First-principles data

Formula & Space group & System & Functional & Remark & Result \\
\hline
clean (111) surface of copper & - & C atom (in C2H6Al; bonded to 3 H and Al; one of 2 alike) of the adsorbed product of the step AlMe3 → AlMe2* + Me*, 1.14 nm⁻² coverage & r²SCAN ΔSCF on r²SCAN+rVV10 geometries & its lab check passed, but had no case like this; the product may have lower forms & E$_{B}$(C 1s) (E$_{F}$ = 0, calibrated to one experimental line) 283.03 eV \\
amorphous indium gallium oxide with an atomic In:Ga ratio of 2:1 & - & O atom (neighbours In at 2.10 Å (which has 6 O), In at 2.19 Å (6 O), In at 2.34 Å (6 O), In at 2.38 Å (6 O)), quenched, defect-free, sample ID 7, 1 eV broadening applied, energy calibrant: measured ZnO peak & LAK with a full core hole on r²SCAN geometries & such values missed their lab check; a learned potential made the glass & O K-edge absorption onset at a cross section of 0.25 Mb 531.37 eV; center of gravity of the O K-edge absorption from 528 to 548 eV 537.75 eV; E$_{peak}$ (O K-edge XAS, peak 1 of 3) 533.9 eV; O K-edge NEXAFS peak energy (2nd peak out of 3) 536.8 eV; O K-edge XAS peak energy E$_{peak}$ (3rd of 3) 539.6 eV \\
an extra Pb atom in hydrogenated amorphous silicon nitride (SiN:H) with 20% H & - & charge +4, Fermi level at mid-gap, mean over cells' lowest sites & r²SCAN+rVV10 on r²SCAN geometries & not checked against measurements; the glass is a bond-switching model; the guest binds to a flaw of the glass in some cells & dissolution energy relative to bulk Pb 7.04 eV; solution energy with a gas-phase Pb atom as reference 3.94 eV \\
monoclinic ZrO$_{2}$ & P2$_{1}$/c & Cl substitutional on O next to an Y substitutional on Zr, S = 1/2 center of charge -1 and roughly C1 symmetry, on the O site coordinated by 3 Zr at 2.09 Å on average & HSE06 hybrid DFT & - & net unpaired spin on all chlorine atoms combined 0.01 electrons; net unpaired spin on all oxygen atoms combined 0.28 electrons; net unpaired spin on all yttrium atoms combined 0.00 electrons; net unpaired spin on all zirconium atoms combined 0.70 electrons \\
ferroelectric Pca2_1 ZrO$_{2}$(001) film sandwiched between Ti-terminated TiN(111) electrodes under short-circuit conditions & - & 8 cation planes thick, rock-salt TiN strained to fit the film, abrupt single-domain model, polarization counted from cubic fluorite, with 1/2 O added for each outermost cation at its top interface & PBEsol on r²SCAN+rVV10 geometries & not checked against measurements; a band edge is near the Fermi level in r2SCAN+rVV10, so carriers may spill into the film; electrons in the film probably pin an interface's barrier & average electron barrier of the two contacts, poled up minus poled down 0.18 eV \\
diffusion of the interstitial H along the Σ5 (310)[001] symmetric tilt grain boundary in L12 Al3Sc & - & - & RPBE & not checked against measurements & migration activation energy E$_{a}$,m parallel to [001] 0.27 eV; migration activation energy E$_{a}$,m parallel to [1-30] 0.72 eV; migration barrier along the easiest direction, referenced to bulk 0.13 eV; migration barrier in the easiest direction minus the bulk's, plus the segregation energy -0.54 eV \\
added Pt atom in a-Si$_{2}$N$_{2}$O & - & q = +1, E$_{F}$ = E$_{g}$/2 above the VBM, average of the lowest-energy sites of all cells & HSE06 on r²SCAN geometries & not checked against measurements; a learned potential made the glass; the guest binds to a flaw of the glass in some cells & solution energy with a gas-phase Pt atom as reference -2.01 eV \\
GaAlAs$_{2}$ (space group P-4m2) in which C replaces 3.12% of the Ga atoms (3.4×10²⁰ cm⁻³) & - & chemically ordered alloy, periodic neutral impurities, r2SCAN lattice of the undoped host, spin-orbit coupling neglected & r2SCAN meta-GGA & not checked against measurements & computed average in-gap impurity band energy relative to the VBM 1.06 eV; computed E$_{min}$ − E$_{VBM}$ for the impurity band in the gap 0.62 eV; computed high-energy edge of the impurity band in the forbidden gap, measured from the top of the valence band 1.18 eV; electron occupancy of the impurity band in the bandgap 50 %; proportion of the impurity-induced gap states residing on carbon 20 %; contribution from the neighbours of C to the impurity band in the band gap 34 % \\
Cp/Ir(100) & - & supercell area of 1.19 nm² & r²SCAN+rVV10//rev-vdW-DF2 & not checked against measurements; a forced packing, past saturation & integral formation energy per adsorbate at 4.2 nm⁻², CH$_{4}$(g)/H$_{2}$(g) references 4.81 eV \\
BP (F-43m) at 6.25% Te occupancy of the P site (2.7×10²¹ Te atoms per cm³) & - & periodically doped with neutral impurities, r2SCAN cell parameters from before doping, excluding SOC & r2SCAN meta-GGA & not checked against measurements & Fermi energy referenced to the CBM (RBA, dopant-free host, same electron density) 0.468 eV; DOS(E$_{F}$) of the pristine host under equivalent rigid-band electron doping 9.4e+21 per eV per cm³ \\
reaction Ru(chd)(CO)3* → Ru(cyclo[CH2CHCHCHCHCH])(CO)3* + H* on Al-terminated RuAl(100) precovered with 16.1 H per nm² & - & 1.61 nm² cell, chd: 1,3-cyclohexadiene & harmonic transition-state theory on optB88-vdW//rev-vdW-DF2 & the same calculation in rev-vdW-DF2 missed its lab check on clean surfaces' barriers; any barrier to entering the layer is left out; may be too fast, as any rise to the separated fragments isn't counted & base-10 logarithm of the reaction probability per incident gas molecule at 300 °C, if not blocked by the layer 0.0 \\
Na on Ru's site in amorphous Ru37Ta37N26 & - & mean over sites & RPBE on r²SCAN geometries & not checked against measurements; a learned potential made the glass; only 1 site gave a value; sites were chosen for an easy hop of the host's atom & binding energy of the solute–V_Ru pair at neighbouring sites (positive = bound) 0.33 eV \\
Ga$_{2}$O$_{3}$ (amorphous) & - & O atom (bonded to 3 Ga; 3.27 Å from the defect) at an O vacancy (charge +2; the missing O was bonded to 3 Ga; nearest metals Ga at 1.9 Å, Ga at 2.1 Å, Ga at 2.4 Å, Ga at 3.5 Å and Ga at 3.5 Å) & r2SCAN meta-GGA & such values missed their lab check; a learned potential made the glass & ¹⁷O NMR quadrupolar coupling parameter C_Q 3.78 MHz; EFG asymmetry parameter η 0.59 \\
Au/Ag(110) (single adatom) & - & - & transition-state theory on PBEsol with r²SCAN+rVV10's prefactor & the same calculation in r2SCAN+rVV10 missed its lab check on barriers & single-path hopping rate in the most favorable direction at 25 °C 160000 s⁻¹; single-path hopping rate in the most favorable direction at 100 °C 4e+06 s⁻¹; single-path hopping rate in the most favorable direction at 250 °C 1.6e+08 s⁻¹; single-path hopping rate in the most favorable direction at 400 °C 1.2e+09 s⁻¹ \\
ZnO & P63mc & wurtzite structure, under a constant hydrostatic pressure of 4 GPa, in tension along [2-1-10], other stresses relaxed, stress and strain counted from the hydrostatic state & RPBE & - & true stress at 15% tensile strain 13.9 GPa; true stress at 17.5% tensile strain 14.7 GPa; true stress at 18.8% tensile strain 14.9 GPa; true stress at 20% tensile strain 14.8 GPa; true stress at 20.3% tensile strain 14.4 GPa; true stress at 20.6% tensile strain 13.3 GPa \\
rutile GeO$_{2}$ & P4$_{2}$/mnm & Ag substitutional on Ge, charge +1, atom: Ge with 6 O at 1.86 to 1.90 Å, 3.5 Å from the defect & r²SCAN ΔSCF & such values missed their lab check & Ge 2p binding energy shift with respect to the pristine bulk 0.23 eV; initial-state Ge 2p binding-energy shift with respect to the pristine crystal 0.28 eV; final-state term of the Ge 2p CLS (referenced to the defect-free bulk) -0.05 eV \\